Calculated properties

We ran DFT (r2SCAN) on a Si dangling bond (backed by one Ge, one O and one Si) near the interface of SiO2 on Si0.5Ge0.5(001) strained to Si (0.7 Å into the Si0.5Ge0.5 from interface 2) (remark: one site in one model; shallow levels aren't counted) and found that its lowest-energy charge state over the entire Si0.5Ge0.5 bandgap is 0.00 e. When a Si dangling bond (backed by one Ge, one O and one Si) near the interface of HfO2/SiO2 on Si0.5Ge0.5(001) strained to Si (d = 0.6 Å into Si0.5Ge0.5, measured from interface 1 (SiO2 on the upper (001) face of Si0.5Ge0.5)) is calculated with TASK (remark: one site in one model; shallow levels aren't counted), the lowest-energy charge state over the entire Si0.5Ge0.5 bandgap is 0.00 e.